Simulation summary

Crystal & Space group & Case & Theory & Remark & Mean in-plane tensile surface stress [N/m] \\
\hline
Cs2PdBi2 & Cmcm & (110) surface, ending in Cs over Bi and Cs & r2SCAN+rVV10 & - & 0.3 \\
La5Bi2O12 (001) surface & C2/m & terminated by a half-occupied layer of Bi, with 2 O beneath & r²SCAN & - & 4.0 \\
PtAgB (10-11) surface & R-3m & Ag-terminated, with B beneath & r²SCAN & - & 1.2 \\
La2Ru2Ga3 (001) surface & P-1 & Ga-terminated, with La beneath & r²SCAN & - & -0.5 \\
TiNbC2 (10-11) surface & R-3m & terminated by a half-occupied layer of Nb, with C beneath & r²SCAN & - & 0.7 \\
In2IrO6 & P42/mnm & (110) surface, ending in O over 2 O & r²SCAN & - & 2.0 \\
Li2Sm2Ge3 (001) surface & Cmcm & LiGe-terminated, with Sm2Ge beneath & r²SCAN & - & 2.1 \\
L21 Ni2ZrAl (110) surface & - & Ni2ZrAl-terminated, with Ni2ZrAl beneath & r²SCAN & - & 3.7 \\
Ag2P2O7 (001) surface & C2/m & terminated by a half-occupied layer of Ag, with 2 O beneath & r²SCAN & - & -0.7 \\
CaNiAl9 (10-11) surface & P6_3/mmc & Al-terminated, with Al and 4 Al beneath & r²SCAN & - & 1.6 \\
Mg3GeN (110) surface & Pm-3m & terminated by a half-occupied layer of Mg, with MgGeN beneath & r²SCAN & - & 0.0 \\
In4As3Te (001) surface & I-42m & terminated by a half-occupied layer of As, with 2 In beneath & r2SCAN+rVV10 & - & 1.5 \\
Co3Ga4 (01-12) surface & R-3m & terminated by a half-occupied layer of Co, with 2 Ga beneath & r²SCAN & - & 1.4 \\
La6P5 & C2/m & (131) surface, ending in La6P5 over La6P5 & r2SCAN+rVV10 & - & 1.0 \\
Sn3Se4 (20-1) surface & C2/m & Se-terminated, with Sn beneath & r2SCAN+rVV10 & - & 0.1 \\
Ba3CrO5 & I4/mcm & (100) surface, ending in Ba over 2 O & r2SCAN+U & The ionisation energy lies outside the usual range, so it may be wrong & 0.5 \\
LaMnTeO6 & C2/c & (001) surface, ending in half a plane of La over O & r2SCAN+U & - & -1.4 \\
CoPd3 & P4/mmm & (102) surface, ending in Pd over CoPd & r²SCAN & - & 1.8 \\
TiCoSi (001) surface & Pnma & Ti-terminated, with Si beneath & r²SCAN & - & 0.9 \\
rock-salt LaS (110) surface & - & LaS-terminated, with LaS beneath & r2SCAN+rVV10 & - & 1.1 \\
AgSnO(PO4) & C2/c & (110) facet, Ag-terminated, with O and OP beneath & r²SCAN & - & 2.1 \\
V6ZnAl5 (123) surface & Immm & V6ZnAl5-terminated, with V6ZnAl5 beneath & r²SCAN & - & 1.4 \\
ZrMn6Ge6 (10-11) surface & P6/mmm & terminated by 2 Ge, with 3 Mn beneath & r²SCAN & - & 0.8 \\
BaCF & C2/m & (001) surface, ending in F over Ba & r²SCAN & - & 1.0 \\